Crystal & System & Theory & Remark & Result \\
\hline
CaMg$_2$Sb$_2$(0001)/CdSiAs$_2$(110) heterojunction & - & r2SCAN+rVV10 with HSE06 band edges & - & valence offset (film less substrate) 0.24 eV; conduction offset (film less substrate) -0.04 eV \\
Sn in place of Si at the interface of MoSi2(110) on Si(111) & 1.95×10¹⁴ per cm² & r2SCAN & a nearly equal site gives another shift; an idealized interface; this method failed its lab check & electron barrier 0.27 eV; hole barrier 0.51 eV \\
Bi$_2$Se$_3$(0001)/ZnAl$_2$S$_4$(111) heterojunction & - & r2SCAN+rVV10 with HSE06 band edges & - & valence offset (film less substrate) -0.36 eV \\
Sn(100)/Al(111) & - & r2SCAN+rVV10 & - & work of separation 1.24 J/m²; shortest distance across 2.85 Å; contact potential 0.09 eV \\
interface between IrSn and Ga$_2$AsP(001) & - & r2SCAN with HSE06 band edges & this method failed its lab check & electron barrier 1.21 eV; hole barrier 0.60 eV \\
C impurity on the As site at the Ag(110)/GaAs(110) interface & 2.2×10¹⁴ per cm² & HSE06 & a lone dopant may differ; an idealized interface; the same calculation in r2SCAN failed its lab check on Si and Ge & energy relative to the main interface site (in place of As, in the interior of GaAs) 0.67 eV; energy relative to the main interface site (in place of As, in the second atomic layer of GaAs) 0.00 eV \\
B in place of Al or Ga at the interface of AlN on GaN(0001) & 2.85×10¹⁴ per cm² & HSE06 & - & segregation energy (from the interior of GaN) 0.00 eV; segregation energy (from the interior of AlN) -0.12 eV; partition energy (inside AlN less inside GaN) 0.11 eV \\
AlAs0.6875Sb0.3125/In0.25Al0.75As on InP(001) & - & HSE06 + SOC & - & electron barrier from the first layer into the second 0.003 eV; hole barrier from the first layer into the second 0.227 eV; theoretical first layer's gap 1.523 eV; theoretical second layer's gap 1.753 eV \\
Pt2Si on Si(001), with segregated Te & - & r2SCAN & - & interface energy 0.74 J/m² \\
P-4m2 Si3Ge(110) [diamond structure (100)] on P63/mmc WSe2(0001) & - & r2SCAN+rVV10 & - & work of separation 0.40 J/m²; shortest distance across 2.77 Å; interface dipole 0.60 eV \\
AlF$_3$(11$\bar{2}$0)/WSe$_2$ monolayer & - & r2SCAN+rVV10 & this method missed its lab check & static permittivity of the film's bulk crystal along the normal 4.74; electronic permittivity of the film's bulk crystal along the normal 1.98 \\
a-Al$_2$O$_3$ covered by crystalline Nb$_3$Mo & - & r2SCAN with HSE06 band edges & a learned potential made the glass; doubtful & hole barrier 4.28 eV \\